## (100)-oriented WTiCrO₆ surface [P4₂nm], outermost layer 3 O, subsurface CrTiW
r²SCAN+U results
filled surface-state level above Ev: 0.53 eV
isotropic surface stress f (tensile positive): 1.3 N/m

## Ge(SO3)2 [P21/c], (001) surface, ending in half a plane of O over S, O, O, Ge, O, O, S and 2 O
r2SCAN meta-GGA results
filled surface-state level above Ev: 1.06 eV
isotropic surface stress f (tensile positive): 0.7 N/m

## Pd(AsF6)2 [P-1], (01-2) surface, ending in half a plane of F over half a plane of F, half a plane of PdAs2, half a plane of F, half a plane of F and 2 F
r²SCAN+rVV10 results
filled surface-state level above Ev: 0.24 eV
energy separation of unfilled surface states below the conduction-band bottom: 0.57 eV
isotropic surface stress f (tensile positive): 0.1 N/m

## SrMnSbF [P4/nmm], (100) surface, ending in SrMnSbF over SrMnSbF
r2SCAN meta-GGA results
filled surface-state level above Ev: 0.39 eV
isotropic surface stress f (tensile positive): -0.3 N/m

## Sr2Zr7O16 [R-3], (0001) surface, ending in 3 O over 3 Zr
r2SCAN meta-GGA results
filled surface-state level above Ev: 0.61 eV
isotropic surface stress f (tensile positive): 3.6 N/m

## (100)-oriented AlBa₂SbO₆ surface [Fm-3m], outermost layer half a layer of Ba₂O₂, subsurface AlSbO₄
r2SCAN meta-GGA results
filled surface-state level above Ev: 0.68 eV
isotropic surface stress f (tensile positive): 3.5 N/m

## (101)-oriented Ti₂CuLa₅O₇S₅ surface [Pnma], outermost layer Cu, subsurface O
r2SCAN meta-GGA results
filled surface-state level above Ev: 0.80 eV
energy separation of unfilled surface states below the conduction-band bottom: 0.57 eV
isotropic surface stress f (tensile positive): 0.3 N/m

## (110)-oriented Ca₂O₂F₂ surface [C2/m], outermost layer F, subsurface Ca
r2SCAN meta-GGA results
filled surface-state level above Ev: 0.37 eV
isotropic surface stress f (tensile positive): 1.2 N/m

## IrSbS [Pca21], (100) surface, ending in SbS over Ir
r2SCAN meta-GGA results
filled surface-state level above Ev: 0.51 eV
energy separation of unfilled surface states below the conduction-band bottom: 0.39 eV
isotropic surface stress f (tensile positive): -0.3 N/m

## (010)-oriented PdRb₂Se₂ surface [Immm], outermost layer Se, subsurface Rb₂Pd
r²SCAN+rVV10 results
filled surface-state level above Ev: 0.74 eV
isotropic surface stress f (tensile positive): -0.2 N/m

## Zn2Ge3O8 [P4332], (210) surface, ending in O over half a plane of Zn and Ge2O3
r2SCAN meta-GGA results
filled surface-state level above Ev: 0.78 eV
isotropic surface stress f (tensile positive): -0.4 N/m

## (10-1)-oriented CaP₄O₁₁ surface [P2₁/c], outermost layer half a layer of O, subsurface half a layer of O and PO
r2SCAN meta-GGA results
filled surface-state level above Ev: 1.16 eV
energy separation of unfilled surface states below the conduction-band bottom: 1.90 eV
isotropic surface stress f (tensile positive): 0.2 N/m